Computed values

HSE06 gives Tl3NSe2S [Cm] (remark: doubtful: it includes the strain energy of another functional's geometry) an energy of mixing ΔE_mix (reference states: Tl3NSe3 and Tl3NS3, both in space group R3m) of -0.485 meV per atom.